Computed values

Q: What does PET-MAD-S 1.6+D3(BJ) (machine-learned potential) give for wolframite-type ScTaO4 (-4.5% biaxial strain in (001), no Poisson relaxation)?
A: The lowest optical-branch frequency at the BZ center (negative for an imaginary mode) is 60.68 cm⁻¹.

Task: estimate the DFT (PBEsol) result for RuNiAl2 (space group #123) (biaxial ε_∥ = +0.8%, (001) plane).
Answer: lowest optical-branch frequency at the BZ center (negative for an imaginary mode) 163.4 cm⁻¹

Task: estimate the SevenNet-0 (machine-learned potential) result for Ca2ZrTiO6 (space group #123).
Answer: lowest optical-branch frequency at the BZ center (negative for an imaginary mode) -214.8 cm⁻¹

Q: What does PET-MAD-S 1.6 (machine-learned potential) give for HgZnS2 (space group P3m1)?
A: The lowest optical-branch frequency at the BZ center (negative for an imaginary mode) is 37.71 cm⁻¹.

Q: What does rVV10 give for CdCl2-type CoCl2 (space group #166) (under uniaxial strain of -1.6% in the [11-20] direction)?
A: The lowest optical-branch frequency at the BZ center (negative for an imaginary mode) is 150.5 cm⁻¹.

Q: What does MACE-MPA-0 (machine-learned potential) give for KLaBiTaO6 (space group #99)?
A: The lowest optical-branch frequency at the BZ center (negative for an imaginary mode) is -69.47 cm⁻¹.

Q: What does SevenNet-l3i5 (machine-learned potential) give for K2CuSbCl6 (space group #225)?
A: The lowest optical-branch frequency at the BZ center (negative for an imaginary mode) is -54.01 cm⁻¹.

Task: estimate the DFT (PBEsol) result for SnSi3 (space group R3m) (-1.5% uniaxial strain along [0001]).
Answer: lowest optical-branch frequency at the BZ center (negative for an imaginary mode) 67.99 cm⁻¹

Task: estimate the DFT (PBE) result for TiN (under uniaxial strain of +1% in the [001] direction).
Answer: lowest optical-branch frequency at the BZ center (negative for an imaginary mode) 477.3 cm⁻¹

Q: What does DFT (LDA) give for a two-dimensional (2D) nanosheet of Bi?
A: The lowest optical-branch frequency at the BZ center (negative for an imaginary mode) is 118.5 cm⁻¹.

Q: What does DFT (r2SCAN) give for cubic KTaO3 (biaxial ε_∥ = +2.4%, (111) plane)?
A: The lowest optical-branch frequency at the BZ center (negative for an imaginary mode) is -129.6 cm⁻¹.

Q: What does DFT (PBE) give for TiSi (space group #65) (under uniaxial strain of +1% in the [100] direction)?
A: The lowest optical-branch frequency at the BZ center (negative for an imaginary mode) is 139.5 cm⁻¹.

Q: What does PET-OMAD-S (machine-learned potential) give for Sn3Si7C2 (space group P3m1)?
A: The lowest optical-branch frequency at the BZ center (negative for an imaginary mode) is -263.6 cm⁻¹.

Task: estimate the PET-OMat-S (machine-learned potential) result for Ta3SiC4 (space group P-43m).
Answer: lowest optical-branch frequency at the BZ center (negative for an imaginary mode) 116.1 cm⁻¹

Task: estimate the DFT (PBEsol) result for Sn3SiO8 (space group #148) (biaxial ε_∥ = +0.8%, (0001) plane).
Answer: lowest optical-branch frequency at the BZ center (negative for an imaginary mode) 92.27 cm⁻¹

Q: What does PET-OMat-S (machine-learned potential) give for Ni2SeS (space group #187)?
A: The lowest optical-branch frequency at the BZ center (negative for an imaginary mode) is 96.86 cm⁻¹.

Q: What does PET-OMat-S+D3(BJ) (machine-learned potential) give for MgZnSe2 (space group P63mc) (+2.4% biaxial strain in the (0001) plane)?
A: The lowest optical-branch frequency at the BZ center (negative for an imaginary mode) is 33.44 cm⁻¹.

Q: What does DFT (PBEsol) give for MgZnO2 (space group #166) (under uniaxial strain of -3% in the [0001] direction)?
A: The lowest optical-branch frequency at the BZ center (negative for an imaginary mode) is 178.7 cm⁻¹ and the average high-frequency dielectric constant is 4.011.

Q: What does DFT (PBEsol) give for ScInAl2N4 (space group #82) (biaxial ε_∥ = -1%, (001) plane)?
A: The lowest optical-branch frequency at the BZ center (negative for an imaginary mode) is 181.7 cm⁻¹, the average high-frequency dielectric constant is 5.992, the n_∞ (orientational average) is 2.448 and the Δn (n_e − n_o) is -0.053.

Q: What does BLYP+D3(BJ) give for Mg2CdZnTe4 (space group #156)?
A: The lowest optical-branch frequency at the BZ center (negative for an imaginary mode) is 27.28 cm⁻¹.

Q: What does PET-OMat-S (machine-learned potential) give for PbCd3Se2Te2 (space group #160)?
A: The lowest optical-branch frequency at the BZ center (negative for an imaginary mode) is -37.54 cm⁻¹.

Task: estimate the DFT (PBEsol) result for NaPF6 (space group #148) (cell parameters taken from NaAsF6).
Answer: lowest optical-branch frequency at the BZ center (negative for an imaginary mode) 49.30 cm⁻¹, average high-frequency dielectric constant 1.720, n_∞ (orientational average) 1.312 and Δn (n_e − n_o) 0.000

Task: estimate the DFT (PBEsol) result for NiSi2 (space group #225) ([001]–[110] shear strain: +5.4%).
Answer: lowest optical-branch frequency at the BZ center (negative for an imaginary mode) 287.5 cm⁻¹

Q: What does MACE-MPA-0+D3(BJ) (machine-learned potential) give for SrAl2ZrO6 (space group I-42m)?
A: The lowest optical-branch frequency at the BZ center (negative for an imaginary mode) is -237.4 cm⁻¹.

Q: What does DFT (PBE) give for HfC (space group #186) (biaxial ε_∥ = -1%, (0001) plane)?
A: The lowest optical-branch frequency at the BZ center (negative for an imaginary mode) is 66.80 cm⁻¹.

Q: What does rVV10 give for PbBr2 (space group #166)?
A: The lowest optical-branch frequency at the BZ center (negative for an imaginary mode) is 67.58 cm⁻¹.

Q: What does PBE+D3(BJ) give for HfO2 (space group P-3m1)?
A: The lowest optical-branch frequency at the BZ center (negative for an imaginary mode) is 280.4 cm⁻¹, the average high-frequency dielectric constant is 4.031, the n_∞ (orientational average) is 2.008 and the Δn (n_e − n_o) is -0.547.
Measurements on HfO2 (phase not stated) find an electronic permittivity of 4 (refractive index squared) and a refractive index of 2.08 (at 600 nm, 298 K).

Q: What does PET-OMat-S+D3(BJ) (machine-learned potential) give for As2Se3 (space group #12) (biaxial ε_∥ = +1%, (100) plane)?
A: The lowest optical-branch frequency at the BZ center (negative for an imaginary mode) is 56.08 cm⁻¹.

Task: estimate the DFT (PBE) result for WRu (space group #123).
Answer: lowest optical-branch frequency at the BZ center (negative for an imaginary mode) 138.1 cm⁻¹

Task: estimate the RPBE result for CaC2-II (space group #15).
Answer: lowest optical-branch frequency at the BZ center (negative for an imaginary mode) 99.02 cm⁻¹

Q: What does PET-OMat-S (machine-learned potential) give for a two-dimensional (2D) nanosheet of Sb2Te3 (biaxially strained in plane by +1%)?
A: The lowest optical-branch frequency at the BZ center (negative for an imaginary mode) is 43.88 cm⁻¹.

Task: estimate the DFT (PBEsol) result for Hg2BrI (space group I4mm).
Answer: lowest optical-branch frequency at the BZ center (negative for an imaginary mode) 26.35 cm⁻¹, average high-frequency dielectric constant 7.923, n_∞ (orientational average) 2.815 and Δn (n_e − n_o) 1.045